Calculations on La4Pd2Sn5 (C2/m) with PBEsol yield a DOS within ~0.4 eV of EF of 0.532 states/eV per atom.

Calculations on a neutral C vacancy (site 3 of 3) in Nb2Ti3C5 (R-3m) (40-atom cell) with r²SCAN yield a DOS within ~0.4 eV of EF of 0.288 states/eV per atom.